Task: estimate the HSE06+D3 result for carbon dioxide [P42/mnm] (pressure: 2 GPa).
Answer: lowest optical phonon frequency at Γ (imaginary shown as negative) 114.9 1/cm